{"compound": "bare W(110)", "system": "surface W atom (bonded to 10 W, and to O and S of the adsorbate; 0.1 Å above the adsorbate-free surface's top heavy atom) beside reacted SOCl2 (split into S (on W), O (on W) and 2 × Cl (on W)), coverage 0.88 per nm²", "method": "r²SCAN+rVV10", "remark": "other products may be lower", "shortest bond length W-W [Å]": 2.70, "longest bond length W-W [Å]": 3.19, "bond length W-O (to the adsorbate) [Å]": 2.07, "bond length W-S (to the adsorbate) [Å]": 2.78}
{"compound": "adsorbate-free Mo(110)", "system": "C atom (bonded to O and 3 C; C-O 1.42 Å, C-C 1.53 Å) of intact adsorbed Hf(OtBu)4, 0.65 nm⁻² coverage", "method": "r²SCAN ΔSCF on r²SCAN+rVV10 geometries", "remark": "its lab check passed, but had no case like this; the hole is probably overscreened in this small cell; a charge-transfer final state, so the main line may lie higher", "core-level C 1s binding energy (from the Fermi level, calibrated to one measured line) [eV]": 286.92}
{"compound": "Si (silicon)", "system": "Zn substitutional paired with an interstitial Cu atom (Zn_Si–Cu_i), net magnetization 1 μB (q = 0), 0 μB (q = -1)", "method": "HSE", "remark": "the carrier changes its orbital on the way; such barriers missed their lab check, and real ones can be far lower", "classical capture barrier from the configuration-coordinate curves (electron capture at charge 0) [eV]": 1.08, "Marcus capture barrier (electron capture at charge 0) [eV]": 0.98, "Marcus capture barrier (hole capture at charge -1) [eV]": 0.14}
{"compound": "ordered Ga0.75Al0.25P", "space_group": "P-43m", "system": "Pd incorporated on the Ga sublattice (Pd_Ga), ordered alloy", "method": "r²SCAN with HSE06 band edges", "highest stable charge [e]": 1}
{"compound": "La2Si2O7 in non-crystalline form", "system": "one N2 molecule, at one cell's bottleneck, in a ring of 2 La, 3 Si and 5 O atoms, centred 0.7 Å from the nearest atom of the undisturbed glass, closest contact N to O 2.47 Å", "method": "PBE0-D3(BJ) on r²SCAN+rVV10 geometries", "remark": "not checked against measurements; a learned potential made the glass; bonds of the glass change", "barrier to permeation (highest point of the easiest path through the glass, relative to the free gas) [eV]": 2.43}
{"compound": "rhombohedral LaAlO3", "space_group": "R-3c", "system": "N on O's site, net spin 1 μB at charge +2 and 2 μB at charge +1, in a metastable form at charge +1", "method": "DD-r²SCAN", "remark": "one charge is never the lowest (negative U); from an extrapolated curve; such barriers missed their lab check, and real ones can be far lower", "classical capture barrier from the configuration-coordinate curves (electron capture at charge +2) [eV]": 0.01, "Marcus capture barrier (electron capture at charge +2) [eV]": 0.02, "Marcus capture barrier (hole capture at charge +1) [eV]": 2.37}
{"compound": "gaseous Co(acac)2", "system": "name: bis(acetylacetonato)cobalt", "method": "G0W0@ωB97X-D3(BJ)//ωB97X-D3(BJ)", "remark": "not checked against measurements", "binding energy of occupied level 31 (counted from the highest, with levels of like energy grouped) [eV]": 16.1, "binding energy of occupied level 32 (counted from the highest, with levels of like energy grouped) [eV]": 16.2, "binding energy of occupied level 33 (counted from the highest, with levels of like energy grouped) [eV]": 16.4, "binding energy of occupied level 34 (counted from the highest, with levels of like energy grouped) [eV]": 16.6, "binding energy of occupied level 35 (counted from the highest, with levels of like energy grouped) [eV]": 17.4, "binding energy of occupied level 36 (counted from the highest, with levels of like energy grouped) [eV]": 17.6}
{"compound": "Si32C16O48H32 supercell representing OSG (SiCOH) with one CH2 bridge per three oxygen bridges", "system": "reaction Si-C + CH3OH → Si-OCH3 + H-C of one molecule with one Si-C bond, 1.86 Å bond selected for a low-energy activated complex, first shell of 3 O and 1 C for the attacked Si, 2 H and 2 Si for the leaving C, Si–C–neighbor angles 108°, 111°, 114°", "method": "r²SCAN+rVV10", "remark": "this method missed its lab check on reaction energies; the glass is a bond-switching model", "free energy of reaction (each gas at 1 bar, 25 °C) [eV]": -0.28, "free energy of reaction (each gas at 1 bar, 400 °C) [eV]": 0.35, "free energy of reaction (each gas at 1 bar, 900 °C) [eV]": 1.14}
{"compound": "the aqueous oxidation of the Si-Ge bond of SiF3-Ge(GeH3)3 (a cluster model of SiGe) by HO2⁻", "system": "3 further explicit waters, etchant at 1 mol/L, multistep oxidation", "method": "r²SCAN-D4/SMD//B3LYP-D4", "remark": "this method missed its lab check; no saddle was found, so a constrained structure stands in for it", "Gibbs energy of the first transition state relative to the separated reactants (Si-O forms, 25 °C) [kJ/mol]": 23.3}
{"compound": "CO2 adsorbed on hydroxylated bixbyite In2O3(111), with 3.4 bridging OH per nm²", "system": "coverage 0.56 per nm², intact", "method": "RPBE-D3//r²SCAN+rVV10", "remark": "not checked against measurements; a bond of the surface opens", "adsorption energy (negative if bound) [eV]": -0.23}
{"compound": "ordered Hf0.5Zr0.5O2", "space_group": "Pc", "system": "F incorporated on the O sublattice paired with Si incorporated on the Hf sublattice (F_O–Si_Hf), polar orthorhombic phase, Hf and Zr in alternate (001) planes, charge 0, spin 1/2, on the O site with 2 Hf and 1 Zr at a mean 2.11 Å, about C1 symmetry, nucleus: O with 1 Si at 1.72 Å, 2 Zr at 2.28 to 2.30 Å and 1 Hf at 2.34 Å, 1.72 Å from the atom with the most spin", "method": "HSE", "remark": "this charge is never the stable one", "net p spin on the atom (in its PAW sphere) [electrons]": 0.035}
{"compound": "TaN (tantalum nitride)", "space_group": "P-62m", "system": "interstitial P atom (P_i), P_N plus the kicked-out N atom, p_PH3 = p_H2 = 1 bar, competing compounds not considered", "method": "RPBE on rescaled r²SCAN geometries", "remark": "not checked against measurements; the small cell strains the interstitial, raising its energy", "log10 of the solubility in P atoms per host atom (100 °C)": -61.5, "log10 of the solubility in P atoms per host atom (400 °C)": -33.8, "log10 of the solubility in P atoms per host atom (800 °C)": -20.9}
{"compound": "hexagonal boron nitride", "system": "antisite B on the N sublattice paired with antisite N on the B sublattice (B_N–N_B), at the measured lattice, charge +1, spin 1/2, about Cs symmetry, nucleus: B with 3 N at 1.44 to 1.54 Å, 1.54 Å from the atom with the most spin", "method": "DD-PBE0 on HSE06 geometries", "isotropic ¹¹B hyperfine coupling a [MHz]": -12.5, "axial ¹¹B hyperfine coupling b (A∥ = a + 2b) [MHz]": 1.77, "quadrupole coupling eQVzz/h of ¹¹B [MHz]": 3.23, "net spin on the atom (in its Voronoi cell) [electrons]": 0.001}
{"compound": "inward fluorine diffusion at IrSi(011) (Si-terminated)", "system": "cell axes with b < a < c, weakest-bound atom of 5.1 F/nm² adsorbed (4 per cell), the other adatoms kept on the surface, from the most stable surface site into the most stable site within the top 2.15 Å", "method": "BEEF-vdW on rescaled rev-vdW-DF2 geometries", "remark": "not checked against measurements; a lower route may have been missed", "overall barrier (without zero-point energy) [eV]": 5.48}
{"compound": "protonolysis reaction Ti(OH)2I2(g) + H2O(g) → Ti(OH)3I(g) + HI(g)", "method": "transition-state theory with Eckart tunneling on PW6B95-D3(BJ)//ωB97X-D3(BJ)", "remark": "the same calculation in ωB97M-V missed its lab check on rates", "log10 of the rate constant in cm³ molecule⁻¹ s⁻¹ (100 °C, high-pressure limit)": -17.1, "log10 of the rate constant in cm³ molecule⁻¹ s⁻¹ (200 °C, high-pressure limit)": -16.4, "log10 of the rate constant in cm³ molecule⁻¹ s⁻¹ (300 °C, high-pressure limit)": -15.8, "log10 of the rate constant in cm³ molecule⁻¹ s⁻¹ (400 °C, high-pressure limit)": -15.5}
{"compound": "amorphous In-Ga-Zn oxide (In:Ga:Zn = 1:1:4)", "system": "H atom (neighbours Zn at 1.81 Å (which has 4 O), Ga at 1.85 Å (5 O), Zn at 2.22 Å (4 O); nearest O at 2.44 and 2.53 Å) at interstitial H (charge -1; as H on metal; nearest metals Zn at 1.8 Å, Ga at 1.8 Å, Zn at 2.2 Å, Zn at 2.5 Å and Zn at 2.7 Å)", "method": "HSE06 on r²SCAN geometries", "remark": "such values missed their lab check, which had only other elements; a learned potential made the glass; usually not the lowest form at this charge; the sign means little, as η is near 1", "quadrupole coupling C_Q of ²H [MHz]": -0.033, "field-gradient asymmetry η": 0.91}